Computed values

Calculations on the strontium gallium phosphide SrGa2P2 (space group P2/m, monoclinic) with GLLB-SC yield a calculated E_g,dir − E_g (GLLB-SC) of 0.11 eV.

Calculations on the potassium gallium antimonide KGaSb4 (space group Pnma, orthorhombic) with GLLB-SC yield a calculated E_g,dir − E_g (GLLB-SC) of 0.00 eV.